DFT results

Formula; Space group; Case; Theory; Remark; Result
Zr2SbN2; I4/mmm, no. 139; at a pressure of 2 GPa; LAK; -; DOS near EF (about ±0.2 eV) 0.119 states/eV per atom
Pd2Co2GeSi; P-6m2, no. 187; -; DFT (r2SCAN); not the ground state; "DOS near EF (about ±0.2 eV) 0.380 states/eV per atom; spin polarization near the Fermi level -29.36 %; maximum site-projected spin moment 1.665 Bohr magnetons"
NaCl-type cerium monoxide; -; -; DFT (PBE); doubtful; DOS near EF (about ±0.2 eV) 1.537 states/eV per atom
TiSi; Cmmm; -; DFT (PBE); -; "DOS near EF (about ±0.2 eV) 0.596 states/eV per atom; average Fermi velocity 4.301 10⁵ m/s"
copper antimony diselenide; R3m, no. 160; at a pressure of 2 GPa; DFT (PBE); -; "DOS near EF (about ±0.2 eV) 0.460 states/eV per atom; average Fermi velocity 4.009 10⁵ m/s"
Si5C4Ge; Cm, no. 8; -; DFT (PBE); -; DOS near EF (about ±0.2 eV) 0.117 states/eV per atom
CoPd3Ni2; Amm2, no. 38; under biaxial strain of +3% in the (001) plane; DFT (PBEsol); -; "DOS near EF (about ±0.2 eV) 1.524 states/eV per atom; spin polarization near the Fermi level -78.06 %; maximum site-projected spin moment 2.017 Bohr magnetons; E_strain 20.71 meV per atom; mean in-plane stress (negative in compression) 8.451 GPa"
Pb2SnNbO6; P4/mmm, no. 123; -; BLYP; -; DOS near EF (about ±0.2 eV) 0.390 states/eV per atom
CaBi2; Cmcm, no. 63; -; DFT (r2SCAN); doubtful; DOS near EF (about ±0.2 eV) 0.370 states/eV per atom
Ag5CuSn2; Pmm2; +0.5% uniaxial strain along [010]; PW91; -; DOS near EF (about ±0.2 eV) 0.284 states/eV per atom
TaTi2CoSi4; Pmmm; -; DFT (PBE); -; DOS near EF (about ±0.2 eV) 0.848 states/eV per atom
PtNi3Ga4; Cmmm, no. 65; -; DFT (PBEsol); -; DOS near EF (about ±0.2 eV) 0.443 states/eV per atom
FeCoNi2; I-4m2, no. 119; -; AM05; -; "DOS near EF (about ±0.2 eV) 1.097 states/eV per atom; average Fermi velocity 2.465 10⁵ m/s; spin polarization near the Fermi level -68.18 %; maximum site-projected spin moment 2.617 Bohr magnetons"
hafnium disulphide; P63/mmc, no. 194; -; DFT (LDA); doubtful; DOS near EF (about ±0.2 eV) 0.145 states/eV per atom
TiW2NbC4; Pmm2; at 15 GPa; DFT (r2SCAN); -; DOS near EF (about ±0.2 eV) 0.533 states/eV per atom
ZrTa2TiSi4; Pmm2; -0.75% uniaxial strain along [010]; DFT (PBE); -; "DOS near EF (about ±0.2 eV) 0.527 states/eV per atom; E_strain 0.357 meV per atom; uniaxial normal stress (compression negative) -0.944 GPa"
ZrWNbC3; P3m1, no. 156; -; DFT (PBE); -; DOS near EF (about ±0.2 eV) 0.358 states/eV per atom
TiMoH; Cm, no. 8; -; DFT (r2SCAN); -; "DOS near EF (about ±0.2 eV) 0.702 states/eV per atom; average Fermi velocity 3.663 10⁵ m/s"
PbGeH8; Amm2, no. 38; -; rev-vdW-DF2; -; DOS near EF (about ±0.2 eV) 0.186 states/eV per atom
SrIr2; Fd-3m, no. 227; -3.6% uniaxial deformation along [111]; SCAN; doubtful: the average over energy may be far from the value at the Fermi level itself, and can even change the other way; DOS near EF (about ±0.2 eV) 1.049 states/eV per atom
ε1-Cu3Ge; Pmmn; +2.4% shear strain between [001] and [100]; DFT (PBE); -; "DOS near EF (about ±0.2 eV) 0.281 states/eV per atom; E_strain 1.121 meV per atom; stress in shear 1.217 GPa"
Ru3Co; Pmm2; on the lattice of Ru3Rh; DFT (PBEsol); -; "DOS near EF (about ±0.2 eV) 1.081 states/eV per atom; average Fermi velocity 3.671 10⁵ m/s; spin polarization near the Fermi level 0.77 %; maximum site-projected spin moment 0.677 Bohr magnetons"
WMoSe6; P4mm; -; DFT (r2SCAN); doubtful; DOS near EF (about ±0.2 eV) 0.277 states/eV per atom
Fe2Pt2Ni3; I4/mmm, no. 139; -; DFT (PBE); -; "DOS near EF (about ±0.2 eV) 1.245 states/eV per atom; spin polarization near the Fermi level -66.61 %; maximum site-projected spin moment 2.785 Bohr magnetons"
LaZn3PAs2; P-6m2; -; DFT (LDA); doubtful; DOS near EF (about ±0.2 eV) 0.026 states/eV per atom
TiNbO4; P-4m2, no. 115; at a pressure of 7.5 GPa; DFT (PBE); -; "DOS near EF (about ±0.2 eV) 0.692 states/eV per atom; spin polarization near the Fermi level 89.41 %; maximum site-projected spin moment 0.475 Bohr magnetons"
CoNi2Cu3; Pmmm, no. 47; -3% uniaxial deformation along [010]; LDA (VWN); -; "DOS near EF (about ±0.2 eV) 0.849 states/eV per atom; spin polarization near the Fermi level -57.35 %; maximum site-projected spin moment 1.706 Bohr magnetons"
Ge3Si2C; Imm2, no. 44; -1.5% uniaxial deformation along [001]; DFT (LDA); -; "DOS near EF (about ±0.2 eV) 0.063 states/eV per atom; E_strain 1.547 meV per atom; uniaxial normal stress (compression negative) -1.930 GPa"
Zr2Ir; I4/mcm; +1% biaxial strain in the (001) plane, other dimensions held; DFT (r2SCAN); -; "DOS near EF (about ±0.2 eV) 0.986 states/eV per atom; E_strain 4.451 meV per atom; mean in-plane stress (negative in compression) 3.516 GPa"
WMoIrPt; Pmm2, no. 25; +2% uniaxial deformation along [001]; DFT (PBE); -; "DOS near EF (about ±0.2 eV) 0.527 states/eV per atom; average Fermi velocity 5.196 10⁵ m/s; uniaxial normal stress (compression negative) 8.469 GPa"
C15 ZrZn2; Fd-3m; at 7.5 GPa; DFT (PBE); -; DOS near EF (about ±0.2 eV) 1.222 states/eV per atom
MgTl2C2; P-3m1, no. 164; -; revPBE; -; DOS near EF (about ±0.2 eV) 0.399 states/eV per atom